Simulation summary

According to PBE, Pb<sub>2</sub>P<sub>2</sub>O<sub>7</sub> [No. 12] has a formation energy per atom of -1.91 eV atom⁻¹.

At the r²SCAN level, the Nb-W compound NbW [No. 221] shows a formation energy per atom of -0.04 eV atom⁻¹.

According to r²SCAN+rVV10, RbOsTaO<sub>6</sub> (rubidium osmium tantalum oxide) [No. 74] has a formation energy per atom of -2.11 eV atom⁻¹.

According to r²SCAN, TiNi<sub>3</sub>Si<sub>2</sub> (titanium nickel silicide) [No. 191] has a formation energy per atom of -0.56 eV atom⁻¹.